Crystal & Symmetry & System & Functional & Remark & Result \\
\hline
wurtzite AlN & P63mc & Ti on Al's site, net spin 0 μB at charge +1 and 1 μB at charge 0 & HSE & from an extrapolated curve; such barriers missed their lab check, and real ones can be far lower & ΔE$_{b}$ for electron capture, q = +1 (classical, from potential energy curves along the configuration coordinate) 0.45 eV \\
monoclinic hafnium(IV) oxide & - & N$_{\mathrm{O}}$-Y$_{\mathrm{Hf}}$ associate, charge -1, spin 1/2, on the O site with 4 Hf at a mean 2.20 Å, about C1 symmetry, nucleus: N with 3 Hf at 2.15 to 2.22 Å and 1 Y at 2.45 Å, part of the defect and with the most spin & HSE & this charge is never the stable one & ¹⁴N isotropic hyperfine coupling constant 17.3 MHz; ¹⁴N anisotropic hyperfine constant b (A∥ = a + 2b) 36.3 MHz; ¹⁴N nuclear quadrupole coupling constant 6.12 MHz; η$_{EFG}$ 0.04; spin density integrated over the atom's Voronoi cell 0.817 electrons; s-projected spin magnetization within the atom's PAW sphere 0.017 electrons \\
Mo(110) (clean surface) & - & O atom (bonded to C and Hf, and to Mo of the surface; one of 3 alike) of intact adsorbed Hf(OEt)4, coverage = 0.65/nm2 & r²SCAN ΔSCF on r²SCAN+rVV10 geometries & its lab check passed, but had no case like this & BE(O 1s) relative to the Fermi edge with single-line experimental calibration 531.44 eV \\
gaseous NbHEt4 & - & name: tetraethylhydridoniobium & ωB97M-V//ωB97X-D3(BJ) & - & C 2p weight in the hole orbital created by vertical ionization 64 %; H 1s weight in the hole orbital created by vertical ionization 16 %; Nb 4d weight in the hole orbital created by vertical ionization 13 %; rms radius of the hole orbital for vertical ionization 2.0 Å \\
inward diffusion of O at the Ru(10-10) surface & - & the most weakly bound atom of an adsorbed layer of 14.4 O atoms/nm² (10 per cell), with the others left on the surface, from its most stable site on the surface to that up to 2.15 Å deep & BEEF-vdW + harmonic transition-state theory on rescaled rev-vdW-DF2 geometries and vibrations & not checked against measurements; metastable, as a structure with a displaced host atom lies lower & log₁₀ rate constant (s⁻¹) at 200 °C 6.4; log₁₀ rate constant (s⁻¹) at 300 °C 7.6; log₁₀ rate constant (s⁻¹) at 400 °C 8.4 \\
wurtzite beryllium monoxide & P6$_{3}$mc, No. 186 & B$_{\mathrm{Be}}$-H$_{\mathrm{i}}$ associate, q = -2 & r²SCAN & - & Bader charge on a single O atom at 4.2 Å from the defect centre -1.69 e \\
amorphous In-Zn oxide (In:Zn = 5:1) & - & O atom (bonded to 2 In and 1 Zn; 2.81 Å from the defect) at an O vacancy (charge 0; the missing O was bonded to 3 In; nearest metals In at 1.8 Å, In at 1.9 Å, In at 2.2 Å, Zn at 3.4 Å and Zn at 3.5 Å) & r²SCAN & such values missed their lab check; a learned potential made the glass; it may ionize in a larger cell; includes a lasting rearrangement of the glass & ¹⁷O quadrupolar coupling constant C_Q 4.25 MHz; quadrupolar asymmetry 0.39 \\
ScAl & Pm-3m & Y migration by the vacancy mechanism, starting from Y on Al's site and a vacancy of Al, whose lowest pair has Y moved to Sc's site & r²SCAN & not checked against measurements; the whole cell distorts, so it may depend on the cell's size; an upper bound; activation energies built on it missed their lab check & 3D migration barrier 3.18 eV; highest saddle-point energy for solute jumps, relative to the most stable solute–vacancy pair 1.93 eV \\